Calculated properties

With a collision-limit estimate on CCSD(T)//PBE0-D3(BJ), we obtain for the gas-phase reaction SiMe2(OMe)2 → SiMe(OMe)2 + Me (remark: not checked against measurements) a log10 of the upper-bound first-order rate constant (s⁻¹) in the high-pressure limit at 200 °C of -25.2, a log10 of the upper-bound first-order rate constant (s⁻¹) in the high-pressure limit at 300 °C of -17.6 and a log10 of the upper-bound first-order rate constant (s⁻¹) in the high-pressure limit at 400 °C of -12.2.
Calculations on CH3CH2CH3 adsorbed on Al/Rh-terminated RhAl(110) with rev-vdW-DF2 yield a C–C bond length in the adsorbate of 1.52 Å.
With RPBE//rev-vdW-DF2, we obtain for SiOC(CH3)(CHC(CH3)(O)) on Mo(110) (remark: the same calculation in rev-vdW-DF2 missed its lab check; some starts fell apart, so it may be short-lived) a formation energy relative to CH4(g), H2O(g), SiH4(g) and H2(g) of 5.14 eV.
Calculations on Sn on Si's site next to interstitial H in diamond cubic Si in Fd-3m (net spin 1 μB at charge 0 and 0 μB at charge -1) with DD-r²SCAN (remark: one charge is never the lowest (negative U); such values missed their lab check) yield a PL band width W(0 K) for electron capture by the 0 state of 0.11 eV and a PL band width W(0 K) for hole capture by the -1 state of 0.10 eV.
With LAK on r²SCAN geometries, we obtain for a Ga atom (bonded to 4 O; 2.46 Å from the defect) at interstitial H (charge -1; as H on metal; nearest metals Zn at 1.5 Å, Ga at 2.5 Å, Ga at 2.7 Å, In at 2.9 Å and Ga at 3.0 Å) in a-InGaZnO4 model prepared by cooling at 3 K/ps (remark: such values missed their lab check; a learned potential made the glass; usually not the lowest form at this charge; includes a lasting rearrangement of the glass; the sign means little, as η is near 1) a ⁷¹Ga quadrupolar coupling constant C_Q of 29.6 MHz.
Calculations on the etch step NF3(g) → F (on 1 Ti) + NF2 (on 1 Ti), where the NF2 is held only through its F, with no bond from its N to the surface (NF3 breaking its N-F bond) on bare tetragonal SrTiO3(001), TiO2-ended (1.21 nm² cell) with r²SCAN+rVV10 (remark: not checked against measurements) yield an adsorption energy before reaction (negative if bound) of -0.47 eV.
With rev-vdW-DF2, we obtain for Ir(CH2CHCCH2)Cp adsorbed on Ir(111) a shortest Ir-Ir bond length at the adsorbate/surface interface of 2.56 Å, a minimum bond length from adsorbed-species carbon to surface iridium of 2.12 Å, a longest iridium-carbon bond length in the adsorbate of 2.26 Å and a longest intra-adsorbate C-C bond length of 1.49 Å.
Calculations on interstitial O in amorphous In-Ga oxide (In:Ga = 3:1) (charge -2, as an oxide ion, with O bonded to In at 2.03 Å, In at 2.17 Å, In at 2.18 Å) with r2SCAN (remark: a learned potential made the glass) yield a highest harmonic LVM wavenumber of the defect in a rigid host of 578 1/cm and a Bader charge on that O atom of -1.27 e.
With r2SCAN, we obtain for ZrO2, polar orthorhombic Pca21 structure, O sublattice 3.12% vacant with no charge compensation ((001) film, ε_biaxial = +2%, Zr32O62 per cell) (remark: not checked against measurements) a calculated band gap (counting any defect levels) of 1.52 eV.
Calculations on Te on Ge's site at the extrinsic stacking fault on (111) in Ge in Fd-3m (charge 0) with r²SCAN (VASP) yield a relaxation volume far from the fault of 20.6 Å3.
With harmonic transition-state theory on rev-vdW-DF2, we obtain for the reaction C6H6* → cyclo[CCHCHCHCHCH]* + H* on Al-terminated γ-TiAl(110) (remark: this method missed its lab check on barriers) a log₁₀ of the forward rate constant kf (s⁻¹) at 200 °C of -0.4, a log₁₀ of the forward rate constant kf (s⁻¹) at 300 °C of 1.9, a log₁₀ of the forward rate constant kf (s⁻¹) at 400 °C of 3.4, a lg(k_rev/s⁻¹) at 300 °C, site-normalised, unit coverages of 3.3 and a common logarithm of the reaction probability per molecule striking the surface from the gas at 300 °C of -9.3.
With ωB97M-V/SMD//B3LYP-D4, we obtain for the fourth transition state in the aqueous cleavage of the Si-N bond of Si(NH2)2(OH)-NHSiH3 (a cluster model of silicon nitride) by water (helped by F⁻) (3 further explicit waters, etchant at 1 mol/L, associative path; at this point: H transfer) a Wiberg bond index of the Si–N bond to the leaving group of 0.39, an IAO-derived charge of the silicon center of 1.76 e and an intrinsic atomic orbital (IAO) charge of the departing nitrogen of -0.95 e.